| Compound | Symmetry | System | Method | Remark | Total spin-up minus spin-down population of the Hf atoms [electrons] | Total spin-up minus spin-down population of the Ni atoms [electrons] | Total spin-up minus spin-down population of the O atoms [electrons] |
|---|---|---|---|---|---|---|---|
| monoclinic HfO2 | P21/c | interstitial Ni, charge -1, spin 1/2, about C1 symmetry | DFT-HSE06 | this charge is never the stable one | 0.17 | 0.66 | 0.17 |